Computed values

PET-MAD (a learned potential) run on Si³⁺–O–Si⁴⁺ hopping path of Si in the -0.1% strained Si(001)/SiO₂ interface structure B (across 1, θ(Si–O–Si) = 123°) finished: formation energy referenced to the atom in crystalline Si = 3.89 eV, energy change ΔE of the diffusion jump = -0.0258 eV